RPBE predicts that the (113) VAlGe surface [Fdd2] has an adsorption energy of H by RPBE of -0.53 eV.
DFT (r2SCAN) predicts that Ni₃Pt₈Cu [C2/m] has a shear modulus of 90 GPa and a Young's modulus of 239 GPa.